{"formula": "free-standing (110) slab of monoclinic (P21/c) HfO2 with 8 cation layers", "case": "adsorbate: O as peroxide, atoms added per face per cell: 3, cell area: 38 Å²", "xc": "r2SCAN+rVV10", "remark": "not checked against measurements", "mean bond length of peroxide O bound to 3 cations (at the surface) [Å]": 2.25, "mean Bader charge of peroxide O bound to 3 cations (at the surface) [e]": -0.75}